[transition-state theory on r2SCAN+rVV10] bare W(110), reaction Hf(OtBu)4 → C16H35HfO4* + H* (by C-H scission; Hf(OtBu)4 = tetrakis(tert-butoxo)hafnium) at a full inhibitor layer of butanethiol (bound by BuSH → C4H9S* + ½ H2; 6.1 per nm²), less one molecule per cell,, 1.48 nm² cell, gas at 10 Pa (remark: not checked against measurements; the reference layer relaxed to a lower form; with estimated vibrations): Arrhenius activation energy at 250 °C, relative to the adsorbed state = 2.55 eV, lg(A/s⁻¹) for the forward reaction of the adsorbed reactant, T = 250 °C = 9.7, log10 of the first-order rate constant for reaction of the adsorbed species, in s⁻¹, at 250 °C = -14.9, log10 of the reverse rate constant in s⁻¹ at 250 °C = 7.3, decadic logarithm of the reaction probability per incident molecule at 250 °C = -27.8
[transition-state theory on ωB97M-V//r2SCAN+rVV10] methylated amorphous SiO2 (a model of SiOCH), with 2.8 Si-CH3 and 1.4 OH per nm², carrying the product of O-H* + Ru(acac)2(CO)2 → O-Ru(acac)(CO)2* + Hacac, reaction Ru(acac)(CO)2* + H2 → RuH(CO)2* + Hacac, 1.45 nm² supercell, gas pressure 10 Pa (remark: not checked against measurements; one patch of a glass that a learned potential made; the slab may have a lower form): Arrhenius activation energy at 250 °C, relative to the adsorbed state = 0.90 eV, log10 of the first-order rate constant for reaction of the adsorbed species, in s⁻¹, at 250 °C = 4.0, log10 of the reverse rate constant in s⁻¹ at 250 °C = 2.1, EA (Arrhenius) for volatile product desorption at 250 °C = 1.43 eV, log10(k_des/s⁻¹) of the gaseous product at 250 °C = 4.2, decadic logarithm of the reaction probability per incident molecule at 250 °C = -7.5
[transition-state theory on optB88-vdW//r2SCAN+rVV10] bare Cu(111) surface, reaction HfCl4 → HfCl4* (between the inhibitors) at a full inhibitor layer of phenylphosphonic acid (bound by PhPO3H2 → PC6H6O3* + ½ H2; 4.7 per nm²), less one molecule per cell,, 1.48 nm² supercell, gas pressure 10 Pa (remark: not checked against measurements; from a constrained structure, not a true saddle; the inhibitors move aside, over an unknown barrier; the top may be a constrained point on the way into the layer; with estimated vibrations): Arrhenius activation energy at 250 °C, relative to the adsorbed state = 0.43 eV, log10 of the first-order rate constant for reaction of the adsorbed species, in s⁻¹, at 250 °C = 7.9, log10 of the reverse rate constant in s⁻¹ at 250 °C = -5.2, decadic logarithm of the reaction probability per incident molecule at 250 °C = -2.6
[transition-state theory on rev-vdW-DF2//r2SCAN+rVV10] amorphous HfO₂ with 6.7×10¹⁴ OH/cm², reaction O-H* + GaMe3 → O-GaMe2* + CH4 (GaMe3 = trimethylgallium) at a full inhibitor layer of (dimethylamino)trimethylsilane (bound by SiMe3(NMe2) + H* → SiC3H9* + C2H7N; 2.5 per nm²), less one molecule per cell,, 1.19 nm² supercell, gas pressure 10 Pa (remark: not checked against measurements; one patch of a glass that a learned potential made; with estimated vibrations): Arrhenius activation energy at 250 °C, relative to the adsorbed state = 0.31 eV, log10 of the first-order rate constant for reaction of the adsorbed species, in s⁻¹, at 250 °C = 10.1, log10 of the reverse rate constant in s⁻¹ at 250 °C = -5.9, EA (Arrhenius) for volatile product desorption at 250 °C = 0.11 eV, log10(k_des/s⁻¹) of the gaseous product at 250 °C = 11.6, decadic logarithm of the reaction probability per incident molecule at 250 °C = -1.7
[transition-state theory on rev-vdW-DF2//r2SCAN+rVV10] TiN(100) (clean surface), reaction [C6H5N]H* + Mn(iPr-amd)2 → [C6H5N]Mn(iPr-amd)* + HiPr-amd (Mn(iPr-amd)2 = bis(N,N'-diisopropylacetamidinato)manganese) at a full inhibitor layer of aniline (bound by aniline → C6H6N* + ½ H2; 4.5 per nm²), 1.78 nm² supercell, gas pressure 10 Pa (remark: not checked against measurements; a structure isn't fully relaxed; from a constrained structure, not a true saddle; with estimated vibrations): Arrhenius activation energy at 250 °C, relative to the adsorbed state = 5.45 eV, log10 of the first-order rate constant for reaction of the adsorbed species, in s⁻¹, at 250 °C = -40.5, decadic logarithm of the reaction probability per incident molecule at 250 °C = -56.3
[transition-state theory on rev-vdW-DF2//r2SCAN+rVV10] non-crystalline TiO₂ (OH coverage 4.1 nm⁻²) carrying the adduct of O-H* + Mo(cht)(CO)₃ → O-Mo(CO)₃(cht·H)*, reaction Mo(CO)3(cht·H)* + H2 → MoH(CO)3(cht·H)* + H* (with that H on an atom that held the fragment), 1.46 nm² supercell, gas pressure 10 Pa (remark: not checked against measurements; a higher saddle may lie on the way; one patch of a glass that a learned potential made; with estimated vibrations): Arrhenius activation energy at 250 °C, relative to the adsorbed state = 1.00 eV, log10 of the first-order rate constant for reaction of the adsorbed species, in s⁻¹, at 250 °C = 7.6, log10 of the reverse rate constant in s⁻¹ at 250 °C = 6.7, log10 of forward reaction events per site per second at 250 °C, disregarding the reverse reaction = -1.5
[transition-state theory on optB88-vdW//r2SCAN+rVV10] bare Ru(0001) surface, reaction Ru(tmm)(CO)3 → Ru(tmm)(CO)2* + CO* (Ru(tmm)(CO)3 = tricarbonyl(trimethylenemethane)ruthenium) at a full inhibitor layer of 1-hexene (bound by BuCHCH2 → C6H11* + ½ H2; 4.4 per nm²), 1.57 nm² supercell, gas pressure 10 Pa (remark: not checked against measurements; an unconfirmed saddle; the inhibitors move aside, over an unknown barrier; the top may be a constrained point on the way into the layer; with estimated vibrations): Arrhenius activation energy at 250 °C, relative to the adsorbed state = 0.90 eV, log10 of the first-order rate constant for reaction of the adsorbed species, in s⁻¹, at 250 °C = 3.8, log10 of the reverse rate constant in s⁻¹ at 250 °C = 10.4, log10 of forward reaction events per site per second at 250 °C, disregarding the reverse reaction = -3.6
[transition-state theory on r2SCAN+rVV10] NH₂/NH-terminated amorphous Si₃N₄ (4.3 NH₂/nm², 4.3 NH/nm²), reaction N-H* + Hf(NMe2)4 → N-Hf(NMe2)3* + HNMe2 (Hf(NMe2)4 = tetrakis(dimethylamido)hafnium) at a full inhibitor layer of benzoic acid (bound by PhCOOH + NH2* → C7H5O2* + NH3; 4.3 per nm²), less one molecule per cell,, 1.16 nm² supercell, gas pressure 10 Pa (remark: not checked against measurements; a higher saddle may lie on the way; its edge-sharing tetrahedra may be unusually reactive; one patch of a glass that a learned potential made; the slab has a lower form; with estimated vibrations): Arrhenius activation energy at 250 °C, relative to the adsorbed state = 3.54 eV, lg(A/s⁻¹) for the forward reaction of the adsorbed reactant, T = 250 °C = 8.6, log10 of the first-order rate constant for reaction of the adsorbed species, in s⁻¹, at 250 °C = -25.6, log10 of the reverse rate constant in s⁻¹ at 250 °C = 7.9, decadic logarithm of the reaction probability per incident molecule at 250 °C = -38.8